Calculated properties

## Dy4Ni3Ir (space group Pmm2)
r²SCAN results
mean atomic volume: 20.1 A^3/atom

## LaPtGe (lanthanum platinum germanide) (space group I41md)
the bands' velocities (r2SCAN, with PBEsol's spin-orbit correction) results
Drude plasma frequency calculated with r2SCAN: 2.99 eV